First-principles data

Task: estimate the r²SCAN+rVV10 result for tetragonal Ga2GeTe in I-42d.
Answer: hole mass in the heaviest direction 0.36 mₑ, holes' distance to the next band at their edge 0.00 eV, electrons' least distance to the next band, among the states near their edge 0.42 eV, holes' least distance to the next band, among the states near their edge 0.00 eV and mean mass of the heavier carrier 0.31 mₑ

Task: estimate the r²SCAN+rVV10 result for Li3CuSi in P-6m2.
Answer: net magnetic moment 0.07 μB per atom